Q: What does RPA@PBEsol//r2SCAN+rVV10 give for aniline adsorbed on hydroxylated monoclinic HfO2(-111), with 2.3 terminal OH and 2.3 bridging OH per nm² (coverage 0.76 per nm², intact) (remark: not checked against measurements)?
A: The energy of adsorption, negative when adsorption is favorable is -1.59 eV.

Q: What does RPBE-D3//r2SCAN+rVV10 give for ClF on the (101) face of low-cristobalite SiO2 bearing 4.9 single silanol groups per nm² (coverage 0.61 per nm², intact) (remark: the same calculation in r2SCAN+rVV10 missed its lab check)?
A: The energy of adsorption, negative when adsorption is favorable is -0.36 eV.